crystal  system  theory  remark  result
methanol adsorbed on clean MgO(100)  coverage 0.71 × 10¹⁴ cm⁻², molecular state  rev-vdW-DF2//r²SCAN+rVV10  -  adsorption energy E_ads (negative = exothermic) -0.62 eV
Zr(NEtMe)4 adsorbed on Si(100)-(2×1), with one F on each dimer atom  coverage 0.42 × 10¹⁴ cm⁻², molecular state  RPBE-D3//r²SCAN+rVV10  not checked against measurements; partly dissociated, with a bond stretched by over 18%; at best metastable, as a reacted form is lower in r2SCAN+rVV10  adsorption energy E_ads (negative = exothermic) -1.08 eV
I* on N-precovered, Al/Sc-terminated Al3Sc(111) (12.1 N/nm²)  periodic surface cell of 1.16 square nanometres  rev-vdW-DF2  this method missed its lab check on clean surfaces; the surface itself rearranges; the layer has a lower arrangement that the search missed; may include a further rebuilding of the surface  E_ads (negative if bound) -3.63 eV; adsorption energy difference from the bare surface (positive if weaker) -0.57 eV
SiH(NMe2)3 adsorbed on α-quartz SiO2(0001) with 9.7 geminal silanols per nm²  coverage 0.70 × 10¹⁴ cm⁻², molecular state  rev-vdW-DF2//r²SCAN+rVV10  the same calculation in r2SCAN+rVV10 missed its lab check  adsorption energy E_ads (negative = exothermic) -0.68 eV
AlCpCl2 adsorbed on Al/Rh-terminated RhAl(110)  -  RPBE//rev-vdW-DF2  the same calculation in rev-vdW-DF2 missed its lab check  E_ads (negative if bound) -0.88 eV; formation energy relative to Al(s), CH4(g), HCl(g) and H2(g) 3.55 eV
NMe3 adsorbed on Si0.5Ge0.5(100)-(2×1), with one H on each dimer atom  coverage 0.82 × 10¹⁴ cm⁻², molecular state  ωB97M-V//r²SCAN+rVV10  not checked against measurements; one random arrangement of the alloy  adsorption energy E_ads (negative = exothermic) -0.35 eV
F-precovered Ir(111) (5.8 F per nm²) with adsorbed IrF6  periodic surface cell of 1.03 square nanometres  optB88-vdW//rev-vdW-DF2  the same calculation in rev-vdW-DF2 missed its lab check on clean surfaces  E_ads (negative if bound) -2.40 eV; adsorption energy difference from the bare surface (positive if weaker) 0.13 eV
surface-bound SiH3Br on silicon-terminated TaSi2(10-12)  -  RPBE//rev-vdW-DF2  the same calculation in rev-vdW-DF2 missed its lab check  E_ads (negative if bound) 0.15 eV; ΔE_form with SiH4, HBr and H2 gases as the energy reference -0.53 eV
GaEt3 adsorbed on chlorinated monoclinic HfO2(-111), with 2.3 terminal Cl and 6.9 bridging Cl per nm²  coverage 0.76 × 10¹⁴ cm⁻², molecular state  ωB97M-V//r²SCAN+rVV10  not checked against measurements  adsorption energy E_ads (negative = exothermic) -0.82 eV
O2 adsorbed on the Ni(111) surface  -  rev-vdW-DF2  this method missed its lab check  E_ads (negative if bound) -1.67 eV; ΔEf [H2O(g)/H2(g) reference] 3.18 eV
NiI2 adsorbed on NiAl(110) exposing both Al and Ni atoms  -  rev-vdW-DF2  this method missed its lab check  E_ads (negative if bound) -3.59 eV; formation energy referenced to solid Ni and gas-phase HI and H2 -2.70 eV
N-precovered Mo(110) (8.0 N per nm²) with adsorbed HCl  periodic surface cell of 1.12 square nanometres  rev-vdW-DF2  this method missed its lab check on clean surfaces; an adsorbed state may be short-lived  E_ads (negative if bound) -0.31 eV
O2 adsorbed on Si-terminated Mo3Si(110)  -  optB88-vdW//rev-vdW-DF2  the same calculation in rev-vdW-DF2 missed its lab check  E_ads (negative if bound) -2.59 eV; ΔEf [H2O(g)/H2(g) reference] 2.18 eV
atomic H adsorbed on amorphous Si3N4 with 4.3 F and 4.3 NH per nm²  adsorbate density 0.86 nm^-2  r²SCAN+rVV10  not checked against measurements; one small patch, and a learned potential made the glass; the surface is metastable, as it has a lower form  adsorption energy E_ads (negative = exothermic) -0.76 eV; binding energy relative to ½ H2 (negative = more stable than ½ H2) 1.58 eV
tmeda adsorbed on Si-terminated NiSi2(111)  tmeda: tetramethylethylenediamine  rev-vdW-DF2  this method missed its lab check  E_ads (negative if bound) -1.52 eV; ΔE_form with CH4, NH3 and H2 gases as the energy reference 4.23 eV
SiMe2Cl2 adsorbed on hydroxylated monoclinic ZrO2(-111), with 4.5 bridging OH per nm²  coverage 0.75 × 10¹⁴ cm⁻², molecular state  ωB97M-V//r²SCAN+rVV10  not checked against measurements; partly dissociated, with a bond stretched by over 18%; at best metastable, as a reacted form is lower in r2SCAN+rVV10; a bond of the surface opens  adsorption energy E_ads (negative = exothermic) -1.08 eV
SiMe3Cl adsorbed on TiN(111), with a full layer of NH in the places of the next N  coverage 1.08 × 10¹⁴ cm⁻², molecular state  r²SCAN+rVV10  not checked against measurements; an idealized termination  adsorption energy E_ads (negative = exothermic) -0.48 eV
RuCp2 adsorbed on bare Co(0001)  coverage 1.19 × 10¹⁴ cm⁻², molecular state  vdW-DF2  the same calculation in r2SCAN+rVV10 missed its lab check; at best metastable, as a reacted form is lower in r2SCAN+rVV10  adsorption energy E_ads (negative = exothermic) -0.48 eV
NH3 adsorbed on hydroxylated β-Ga2O3(010) with 5.8 terminal OH and 5.8 bridging OH per nm²  coverage 0.73 × 10¹⁴ cm⁻², molecular state  rev-vdW-DF2//r²SCAN+rVV10  not checked against measurements  adsorption energy E_ads (negative = exothermic) -1.04 eV
Si3H8 on the Si-precovered (9.6 atoms nm⁻²), Si-terminated tetragonal WSi2(112) surface  periodic surface cell of 1.24 square nanometres  optB88-vdW//rev-vdW-DF2  the same calculation in rev-vdW-DF2 missed its lab check on clean surfaces  E_ads (negative if bound) -0.87 eV; adsorption energy difference from the bare surface (positive if weaker) -0.23 eV
F* on Ru(0001) with 9.8 pre-adsorbed O* per nm²  periodic surface cell of 1.02 square nanometres  r²SCAN+rVV10//rev-vdW-DF2  the same calculation in rev-vdW-DF2 missed its lab check on clean surfaces  E_ads (negative if bound) -3.84 eV; adsorption energy difference from the bare surface (positive if weaker) 0.37 eV
ZrCl4 adsorbed on a free monolayer of WS2  coverage 0.72 per nm², intact  RPBE-D3//r²SCAN+rVV10  not checked against measurements  adsorption energy E_ads (negative = exothermic) -0.52 eV
CO2 adsorbed on hydroxylated α-Al2O3(0001), with 15.3 bridging OH per nm²  coverage 0.73 per nm², intact  ωB97M-V//r²SCAN+rVV10  not checked against measurements  adsorption energy E_ads (negative = exothermic) -0.42 eV
adsorbed SiH3N(C(CH3)(NCH3))(CH3) on the Si-terminated CoSi2(111) surface  -  r²SCAN+rVV10//rev-vdW-DF2  the same calculation in rev-vdW-DF2 missed its lab check  E_ads (negative if bound) -1.25 eV; formation energy referenced to gas-phase CH4, NH3, SiH4 and H2 3.62 eV
SiH(NMe2)3 adsorbed on bare Ge(100), with buckled dimers (p(2×2))  coverage 0.78 per nm², intact  RPBE-D3//r²SCAN+rVV10  the same calculation in r2SCAN+rVV10 missed its lab check  adsorption energy E_ads (negative = exothermic) -0.95 eV
SiH4 adsorbed on AlN(0001), with OH on three in four of the top Al atoms and H2O on the rest  coverage 1.00 per nm², intact  rev-vdW-DF2//r²SCAN+rVV10  not checked against measurements; the slab has an unscreened polarization field; the surface is metastable, as it has a lower form  adsorption energy E_ads (negative = exothermic) -0.19 eV
ZrCp(NMe2)3 adsorbed on amorphous InGaZnO4 with 6.9 OH per nm²  coverage 0.86 per nm², intact  RPBE-D3//r²SCAN+rVV10  not checked against measurements; one small patch, and a learned potential made the glass; the surface is metastable, as it has a lower form; at best metastable, as a reacted form is lower in r2SCAN+rVV10  adsorption energy E_ads (negative = exothermic) -1.16 eV
CF3COOH adsorbed on bare RuAl(110)  coverage 1.00 per nm², intact  rev-vdW-DF2  the same calculation in r2SCAN+rVV10 missed its lab check  adsorption energy E_ads (negative = exothermic) -1.19 eV
Al(CH3)2F on the γ-TiAl(110) surface terminated by Al  -  rev-vdW-DF2  this method missed its lab check  E_ads (negative if bound) -1.40 eV; formation energy relative to Al(s), CH4(g), HF(g) and H2(g) -1.49 eV
SiCl2 on unpassivated, bare Rh(111)  coverage 1.01 × 10¹⁴ cm⁻², molecular state  r²SCAN+rVV10  this method missed its lab check; at best metastable, as a reacted form is lower in r2SCAN+rVV10  adsorption energy E_ads (negative = exothermic) -3.97 eV
SiH3Cl adsorbed at the (011) face of PtSi with Si termination (axis convention b < a < c)  -  r²SCAN+rVV10//rev-vdW-DF2  the same calculation in rev-vdW-DF2 missed its lab check  E_ads (negative if bound) -0.35 eV; ΔE_form with SiH4, HCl and H2 gases as the energy reference -1.14 eV
oxygen atom bound to the bare rhenium(0001) surface  adsorbate density 0.95 nm^-2  r²SCAN+rVV10  this method missed its lab check  adsorption energy E_ads (negative = exothermic) -6.74 eV; binding energy relative to ½ O2 (negative = more stable than ½ O2) -3.90 eV